When Na$_4$TlSe (space group No. 63) is calculated with DFT-PBE, the net spin moment is 0.0 μB/atom.
When LaGeBr (space group No. 129) is calculated with r2SCAN+rVV10, the net spin moment is 0.0 μB/atom.